DFT results

We ran r2SCAN on C diffusion along the Σ5 (210)[001] symmetric tilt grain boundary in fcc Au (remark: this method missed its lab check) and found that its energy of the substitutional C above the most stable state of C there is 0.03 eV and its energy of the interstitial C above the most stable state of C there is 0.00 eV.
When C diffusion along the Σ5 (001) twist grain boundary in fcc Cu is calculated with r2SCAN (remark: this method missed its lab check), the energy of the substitutional C above the most stable state of C there is 0.82 eV and the energy of the interstitial C above the most stable state of C there is 0.00 eV.